| compound | system | method | remark | vertical photoluminescence energy for hole capture at charge -3 [eV] | optical ionization energy (vertical) for hole detrapping from charge -2 [eV] |
|---|---|---|---|---|---|
| monoclinic hafnium oxide | Ag at the Hf position, net spin 1 μB at charge -2 and 0 μB at charge -3 | HSE06 hybrid DFT | the host also self-traps holes; such energies were too low in their lab check | 1.87 | 4.25 |